transition-state theory with Eckart tunneling on PBE0-D3(BJ)//ωB97X-D3(BJ) run on BI(CH3)2 + HI → BI2CH3 + CH4 (gas-phase protonolysis) (remark: the same calculation in ωB97M-V missed its lab check on rates) finished: decadic logarithm of the reaction rate constant in cm³ per molecule per second at 100 °C in the high-pressure limit = -24.7, decadic logarithm of the reaction rate constant in cm³ per molecule per second at 200 °C in the high-pressure limit = -22.4, decadic logarithm of the reaction rate constant in cm³ per molecule per second at 300 °C in the high-pressure limit = -20.9, decadic logarithm of the reaction rate constant in cm³ per molecule per second at 400 °C in the high-pressure limit = -19.8
transition-state theory with Eckart tunneling on PBE0-D3(BJ)//ωB97X-D3(BJ) run on the gas-phase abstraction Sc(Me-amd)Cp2 + OH → Sc(CH3NC(CH2)NCH3)Cp2 + H2O, Me-amd: N,N'-dimethylacetamidinate (remark: not checked against measurements) finished: decadic logarithm of the reaction rate constant in cm³ per molecule per second at 100 °C in the high-pressure limit = -12.1, decadic logarithm of the reaction rate constant in cm³ per molecule per second at 200 °C in the high-pressure limit = -12.5, decadic logarithm of the reaction rate constant in cm³ per molecule per second at 300 °C in the high-pressure limit = -12.6, decadic logarithm of the reaction rate constant in cm³ per molecule per second at 400 °C in the high-pressure limit = -12.7